Crystal; Case; Method; Remark; Adsorption energy before reaction (negative if bound) [eV]; Reaction energy (from the separated reactants to the product, at the best site found) [eV]
clean Si(001)-2×1; reaction GeH4(g) → GeH3* + H* (dissociative adsorption) at neighbouring atoms of two dimers in one row (bare Si and bare Si), 2.36 nm² cell; r2SCAN+rVV10; not checked against measurements; -0.45; -2.28